Simulation summary

a bilayer of GaSe-type In2SSe (S-In-In-Se from the bottom) on InSe midway between AbbA BaaB and AbbA CbbC stacking (registry given bottom first, anions in caps, strained to a shared lattice constant a) was studied in optB86b-vdW (remark: not checked against measurements; sensitive to the choice of valence shells), where its energy relative to AbbA BaaB stacking equals 17.12 meV per unit cell and its interlayer spacing d (between the facing atomic planes) equals 3.106 Å.
a bilayer of GaSe-type In2SSe (S-In-In-Se from the bottom) on GaSe-type In2SSe (Se-In-In-S from the bottom) with its upper layer shifted 5/6 of the cell's long diagonal from AbbA AccA stacking (sites lettered from the bottom, anions in capitals, AbbA BaaB is at 1/3) was studied in r²SCAN+rVV10 (remark: not checked against measurements), where its energy relative to AbbA BaaB stacking equals 65.06 meV per unit cell and its interlayer spacing d (between the facing atomic planes) equals 3.448 Å.
a bilayer of GaSe-type GaInS2 (S-In-Ga-S from the bottom) on GaSe-type GaInS2 (S-Ga-In-S from the bottom) in AbbA CbbC stacking (stacking listed bottom to top, anions in uppercase) was studied in DFT (LDA) (remark: not checked against measurements), where its energy relative to AbbA BaaB stacking equals 5.83 meV per unit cell, its interlayer spacing d (between the facing atomic planes) equals 2.864 Å, its rigid-layer shear mode frequency equals 15.2 1/cm and its rigid-layer breathing mode frequency equals 26.3 1/cm.
Within r²SCAN+rVV10, a bilayer of GaSe-type Ga2SSe (Se-Ga-Ga-S from the bottom) on GaS with its upper layer shifted 5/12 of the cell's long diagonal from AbbA AccA stacking (sites lettered from the bottom, anions in capitals, strained to a common lattice, AbbA BaaB is at 1/3) (remark: not checked against measurements) is found to have an energy relative to AbbA BaaB stacking of 7.21 meV per unit cell, an interlayer spacing d (between the facing atomic planes) of 3.335 Å and a potential step (top vacuum minus bottom vacuum) of -210.9 mV.
Within DFT (LDA), a bilayer of GaSe-type GaInSe2 (Se-In-Ga-Se from the bottom) on GaSe-type GaInSe2 (Se-Ga-In-Se from the bottom) midway between AbbA BaaB and AbbA CbbC stacking (stacking listed bottom to top, anions in uppercase) (remark: not checked against measurements) is found to have an energy relative to AbbA BaaB stacking of 16.29 meV per unit cell and an interlayer spacing d (between the facing atomic planes) of 3.100 Å.